Calculated properties

[optB88-vdW//rev-vdW-DF2] surface reaction SiH2Cl2(ads) → SiH2Cl(ads) + Cl(ads) on Co/Si-terminated CoSi(100) initially covered with CH2CHCH2 at 3.4 per nm², 1.17 nm² surface supercell (remark: the same calculation in rev-vdW-DF2 missed its lab check on clean surfaces' barriers; the layer rearranges into a higher form than its reference, and a lower one may exist; the saddle has no imaginary mode on a rigid slab): reverse activation barrier from the separately adsorbed products = 0.84 eV
[RPBE//rev-vdW-DF2] splitting of surface-bound SiHCl3 into adsorbed SiHCl2 and one chlorine adatom on the silicon-terminated (112) face of tetragonal WSi2 precovered with 12.9 oxygen atoms per square nanometer, 1.24 nm² surface supercell (remark: the surface itself rearranges; may include a further rebuilding of the surface; the barrier may be too low, as DFT didn't follow the whole path): reverse activation barrier from the separately adsorbed products = 1.75 eV, energy of the transition state relative to the gas-phase reactant = 1.93 eV
[optB88-vdW//rev-vdW-DF2] reaction Si2H6* → 2 SiH3* on Si-terminated IrSi(011) (axes b < a < c) precovered with 2.5 CH2CHCH2 per nm², 1.57 nm² surface supercell (remark: the same calculation in rev-vdW-DF2 missed its lab check on clean surfaces' barriers; the path may rise further; only an estimate, as no saddle converged): reverse activation barrier from the separately adsorbed products = 3.02 eV
[rev-vdW-DF2] SiH2Cl2* scission to SiH2Cl* + Cl* on Si-terminated NbSi2 (10-12) precovered by 9.1 Cl nm⁻², 1.53 nm² surface supercell (remark: this method missed its lab check on clean surfaces' barriers; the surface itself rearranges; the layer rearranges into a higher form than its reference, and a lower one may exist; an adsorbed state may be short-lived; the layer has a lower arrangement that the search missed; counts from the reactant's rearranged layer; the top may be too high, as its layer is in a higher form than the reactant's; the search may have missed a lower arrangement of the layer; may include a further rebuilding of the surface; only an estimate, as no saddle converged): reverse activation barrier from the separately adsorbed products = 1.65 eV
[RPBE//rev-vdW-DF2] surface reaction Si3H8(ads) → SiH3SiHSiH3(ads) + H(ads) on Ni/Si-terminated NiSi(111) initially covered with CO at 8.6 per nm², 1.16 nm² surface supercell (remark: the surface itself rearranges; the layer rearranges into a higher form than its reference, and a lower one may exist; the barrier may be too high, as the path starts above the reactants' lowest state): reverse activation barrier from the separately adsorbed products = 1.91 eV
[RPBE//rev-vdW-DF2] Cl transfer from adsorbed SiH2Cl2 to the surface, leaving adsorbed SiH2Cl, on Si-terminated C54-TiSi2(111) already bearing 4.4 CH3CH(CH3)O per square nanometer, 1.36 nm² surface supercell (remark: the surface itself rearranges; the layer rearranges into a higher form than its reference, and a lower one may exist; the layer has a lower arrangement that the search missed; counts from the reactant's rearranged layer; the top may be too high, as its layer is in a higher form than the reactant's; the search may have missed a lower arrangement of the layer; getting through the layer probably has a higher barrier): reverse activation barrier from the separately adsorbed products = 0.34 eV
[r2SCAN+rVV10//rev-vdW-DF2] the reaction BH3* → BH2* + H* on Ir(111) precovered with 7.8 Cl per nm², 1.03 nm² cell (remark: the same calculation in rev-vdW-DF2 missed its lab check on clean surfaces' barriers; the layer rearranges into a higher form than its reference, and a lower one may exist; an adsorbed state may be short-lived; the search may have missed a lower arrangement of the layer; the saddle is mainly another motion than the bond's breaking; further bonds break past the saddle): reverse activation barrier from the separately adsorbed products = 0.02 eV
[optB88-vdW//rev-vdW-DF2] SiH2I2* → SiHI2* + H* on Ni-precovered, Si-terminated NiSi2(111) (15.6 Ni/nm²), 1.15 nm² surface supercell (remark: the same calculation in rev-vdW-DF2 missed its lab check on clean surfaces' barriers; the top lies below the separated reactants or products): reverse activation barrier from the separately adsorbed products = -0.03 eV, energy of the transition state relative to the gas-phase reactant = -2.36 eV
[rev-vdW-DF2] Al(CH3)3* → Al(CH3)2* + CH3* on Al/Rh-terminated RhAl(110) with 15.8 Rh/nm² preadsorbed, 1.01 nm² surface supercell (remark: this method missed its lab check on clean surfaces' barriers; an adsorbed state may be short-lived; only an estimate, as no saddle converged; further bonds break past the saddle): reverse activation barrier from the separately adsorbed products = 0.22 eV
[optB88-vdW//rev-vdW-DF2] splitting of Co(CO)3* into Co(CO)2* and CO* on the silicon-terminated (111) face of CoSi2 already carrying 2.7 adsorbed cobalt atoms per square nanometer, 1.12 nm² surface supercell (remark: the same calculation in rev-vdW-DF2 missed its lab check on clean surfaces' barriers; the program warned about an electronic state): reverse activation barrier from the separately adsorbed products = 0.32 eV
[r2SCAN+rVV10//rev-vdW-DF2] splitting of SiH3SiH2* into SiH3* and SiH2* on the silicon-terminated (110) face of Mo3Si already carrying 4.4 adsorbed chlorine atoms per square nanometer, 1.35 nm² surface supercell (remark: the same calculation in rev-vdW-DF2 missed its lab check on clean surfaces' barriers): reverse activation barrier from the separately adsorbed products = 0.97 eV, energy of the transition state less that on the clean surface, both relative to the gas = -0.19 eV
[rev-vdW-DF2] reaction HCOOH* → HCO* + OH* on Ru(0001) precovered with 3.1 Me-amd per nm², 1.59 nm² cell, Me-amd: N,N'-dimethylacetamidinate (remark: this method missed its lab check on clean surfaces' barriers; an adsorbed state may be short-lived): reverse activation barrier from the separately adsorbed products = 1.07 eV